Rb3RhH6 [No. 225] by WC => mean atomic volume 16.0 Å³ per atom